DFT results

1. ZnCuO$_{2}$ in No. 131: r2SCAN+U largest atomic magnetic moment 0.66 μ_B, magnetization 0.00 T, energetic preference for ferromagnetism over the lowest-lying alternative ordering -12 meV per magnetic atom
2. VTiMgB$_{2}$N$_{2}$ in No. 160: r2SCAN (remark: the magnetic order is undecided) largest atomic magnetic moment 0.41 μ_B, magnetization 0.00 T, absolute DOS spin polarization at E$_{F}$ 0.00 %, energetic preference for ferromagnetism over the lowest-lying alternative ordering -2 meV per magnetic atom
3. VSiP$_{2}$O$_{8}$ in No. 56: r2SCAN+U largest atomic magnetic moment 2.07 μ_B, magnetization 0.00 T, energetic preference for ferromagnetism over the lowest-lying alternative ordering -35 meV per magnetic atom
4. MoPb$_{2}$O$_{4}$ in No. 7: r2SCAN+U (remark: the magnetic order is undecided) largest atomic magnetic moment 1.13 μ_B, magnetization 0.20 T
5. Mg4TiO5 in P2/c: r2SCAN+U (remark: the magnetic order is undecided) largest atomic magnetic moment 1.20 μ_B, magnetization 0.00 T
6. PtNiO$_{3}$ in No. 33: r2SCAN+U largest atomic magnetic moment 1.65 μ_B, magnetization 0.00 T, energetic preference for ferromagnetism over the lowest-lying alternative ordering -9 meV per magnetic atom
7. CrAu$_{2}$FeO$_{4}$ in No. 166: r2SCAN+U (remark: the magnetic order is undecided) largest atomic magnetic moment 3.98 μ_B, magnetization 0.36 T, energetic preference for ferromagnetism over the lowest-lying alternative ordering -4 meV per magnetic atom
8. VTe$_{3}$ in No. 63: r2SCAN+rVV10 largest atomic magnetic moment 1.06 μ_B, magnetization 0.00 T, absolute DOS spin polarization at E$_{F}$ 0.00 %, energetic preference for ferromagnetism over the lowest-lying alternative ordering -19 meV per magnetic atom
9. MnGeO4 in P2/c: r2SCAN largest atomic magnetic moment 2.45 μ_B, magnetization 0.00 T, energetic preference for ferromagnetism over the lowest-lying alternative ordering -6 meV per magnetic atom
10. Mn$_{2}$Ni$_{3}$Mg$_{8}$O$_{13}$ in No. 2: r2SCAN+U largest atomic magnetic moment 4.18 μ_B, magnetization 0.00 T, energetic preference for ferromagnetism over the lowest-lying alternative ordering -40 meV per magnetic atom
11. LaNbVB6 in Amm2: r2SCAN (remark: the magnetic order is undecided) largest atomic magnetic moment 0.76 μ_B, magnetization 0.00 T, absolute DOS spin polarization at E$_{F}$ 0.00 %, energetic preference for ferromagnetism over the lowest-lying alternative ordering -8.1 meV per magnetic atom
12. V$_{2}$SiO$_{4}$ in No. 62: r2SCAN+U (remark: the magnetic order is undecided) largest atomic magnetic moment 2.27 μ_B, magnetization 0.00 T, energetic preference for ferromagnetism over the lowest-lying alternative ordering -66.8 meV per magnetic atom
13. MoTi$_{2}$B in No. 63: r2SCAN (remark: the magnetic order is undecided) largest atomic magnetic moment 0.25 μ_B, magnetization 0.00 T, absolute DOS spin polarization at E$_{F}$ 0.00 %, energetic preference for ferromagnetism over the lowest-lying alternative ordering -1 meV per magnetic atom
14. ZnSc12N13 in I4/m: r2SCAN largest atomic magnetic moment 0.15 μ_B, magnetization 0.02 T, absolute DOS spin polarization at E$_{F}$ 25 %, energetic preference for ferromagnetism over the lowest-lying alternative ordering 12 meV per magnetic atom
15. Au$_{3}$GdO$_{6}$ in No. 164: r2SCAN (remark: the magnetic order is undecided) largest atomic magnetic moment 6.86 μ_B, magnetization 0.57 T, energetic preference for ferromagnetism over the lowest-lying alternative ordering 0.0 meV per magnetic atom
16. trirutile cobalt tantalate: r2SCAN+U largest atomic magnetic moment 2.63 μ_B, magnetization 0.00 T, energetic preference for ferromagnetism over the lowest-lying alternative ordering -3 meV per magnetic atom